Calculated properties

GaSc₃SeTe₅ in Pm by SevenNet-0 (machine-learned potential) => volume per atom 30.7 Å^3/atom
HfZr3O8 in Pmm2 by PBE0@PBE => calculated largest energy gap near the Fermi level 6.877 eV, calculated energy gap between occupied and unoccupied states 6.877 eV
Hf3S2Se3Te in P3m1, neutral Li interstitial, 36-atom cell by PBE+D3(BJ) => density of states N(E) averaged over approximately E_F ± 0.4 eV 0.210 states/eV per atom
Cd₃HgTe₅Zn(010) slab in Cm, 9.1 Å film by PET-OMAD-S+D3(BJ) (machine-learned potential) => surface energy per unit area 0.46 J m-2
Pt3Se4Te2 in C2/m by GGA-PBE => shortest interatomic distance 2.543 Å
Ta2WMoS8 in Pmm2 by LDA => density of states N(E) averaged over approximately E_F ± 0.4 eV 0.414 states/eV per atom
A-type Y2O3 in P-3m1, neutral H interstitial, 30-atom cell by GGA-PBEsol => largest displacement of a host atom 1.034 Å
Fe2CoPt2Mn3 in C2/m by GGA-PBE => volume per atom 13.6 Å^3/atom
Si3C2Ge in I-4m2, (100) surface, 6.6 Å film by GGA-PBE => surface energy per unit area 1.18 J m-2
NbPdSe₆Ta in Cm, ultrathin sheet, 1 layer by PBE+D3(BJ) => cleavage energy E_cl 0.54 J m-2
Hf₂S₆Zr, ultrathin sheet by GGA-PBE => E_vac − E_CBM 5.13 eV
HfS₅SeSn₂ in Cm, ultrathin sheet, 1 layer by r2SCAN+D3(BJ)+SOC (remark: doubtful: it includes the strain energy of another functional's geometry) => E_f -0.87 eV/atom
GaInO₆Sc₂ in R3 by GGA-PBEsol => c44 73.00 GPa, highest zone-center phonon frequency of the computed cell 633.4 1/cm, mixing enthalpy with respect to R3 GaIn₃O₆ and R3 GaSc₃O₆ 13.99 meV/atom, Poisson's ratio (Voigt–Reuss–Hill average) 0.325, longitudinal acoustic velocity (polycrystalline average) 7.260 km/s, transverse wave speed c_T in a polycrystalline solid 3.700 km/s
N₂NbTa in Amm2, neutral Nb antisite on the Ta site, under +3% of biaxial strain in the (11-20) plane, 32-atom cell, from the pure elements by r²SCAN => energy of formation -0.16 eV
As₃Cd₂Na₅ in I4/mmm, neutral vacant Cd site, 30-atom cell by GGA-PBEsol => density of states N(E) averaged over approximately E_F ± 0.4 eV 0.407 states/eV per atom
BiSbSTe2 in R3m by PBE+D3(BJ) => volume per atom 29.4 Å^3/atom
beta-quartz beryllium fluoride(10-11) slab, 6.6 Å film by HSE => calculated minimum vertical band gap 9.021 eV
B11 ZrAg in P4/nmm, (001) surface, 19.6 Å film by r²SCAN => work function Φ 3.98 eV
Cs₂SiF₆ (cesium fluorosilicate) in Fm-3m, (110) face, 6.3 Å film by PET-OMAD-S (machine-learned potential) => surface energy per unit area 0.14 J m-2
AlGaN₂ in Pmc2₁ by GGA-PBE => calculated E_gap 3.10 eV
Ag₂Pd(001) slab in Immm, 8.6 Å film by GGA-PBE => surface energy per unit area 0.97 J m-2
Cu₄Ni in C2/m by PW91 (remark: doubtful: it includes the strain energy of another functional's geometry) => E_f 0.05 eV/atom
ZnO (zinc oxide) in F-43m, (110) face, 8.0 Å film by GGA-PBEsol => ionisation energy 5.99 eV; vs observed: ZnO (P63mc): ionisation energy = 8 eV (approximate)
wurtzite zinc selenide, neutral vacant Se site, 36-atom cell, Se-rich by rSCAN (remark: doubtful: it includes the strain energy of another functional's geometry) => energy of formation 3.85 eV